First-principles data

Calculations on orthorhombic HfSc3Si8 [Pmm2] with DFT-r2SCAN yield a DOS(EF) of 0.29 per eV per atom.
With DFT-r2SCAN, we obtain for cubic Os2Zr4C [Fd-3m] a DOS(EF) of 0.58 per eV per atom.
With DFT-r2SCAN, we obtain for orthorhombic IrRh2Mo [Amm2] a DOS(EF) of 0.73 per eV per atom.
With DFT-r2SCAN, we obtain for Ca2Au3 [Cmcm] a DOS(EF) of 0.37 per eV per atom.